Simulation summary

dehydrated amorphous SiO₂ surface exposing strained silicon atoms and bearing 1.4 free OH groups per square nanometer, C atom (in CH3O; bonded to 3 H and O) of reacted SiPh(OMe)3 (split into C8H11O2Si (on O) and CH3O (on Si)), at a coverage of 0.69/nm² / r2SCAN ΔSCF on r2SCAN+rVV10 geometries (remark: not checked against measurements; one small patch, and a learned potential made the glass; the surface is metastable, as it has a lower form; other products may be lower) / core-level C 1s binding-energy shift (relative to C bonded to 3 H and O in gaseous SiPh(OMe)3): -0.54 eV / initial-state part of the C 1s shift (relative to C bonded to 3 H and O in gaseous SiPh(OMe)3): 0.11 eV / final-state (screening) part of the C 1s shift (relative to C bonded to 3 H and O in gaseous SiPh(OMe)3): -0.65 eV